DFT results

- Co2Mg2N (P4/mmm): rSCAN (remark: not the ground state) magnetic moment 0.57 μB/atom
- CoBr2, 2D form, bilayer, parallel stacking, Br over Co: HSEsol magnetic moment 1.00 μB/atom
- MnNF (Cmmm): PBEsol+U magnetic moment 1.00 μB/atom
- VMoS4 (P-6m2): vdW-DF-cx magnetic moment 0.08 μB/atom
- FeLi2O2 (P-3m1): WC magnetic moment 0.80 μB/atom
- PtNiCo2Fe2 (P4mm), (1,1) superlattice: PBE magnetic moment 1.60 μB/atom
- In2CuNaI8 (P3m1), (1,1) superlattice: HSEsol magnetic moment 0.02 μB/atom
- ZrCrN2 (P4/mmm): PBE magnetic moment 0.73 μB/atom